ordered In0.5GaAl0.5PN (P2), +2% strain along the [010] axis, no transverse cell relaxation / AM05 / density of states within about 0.2 eV of the Fermi level: 0.082 states/eV per atom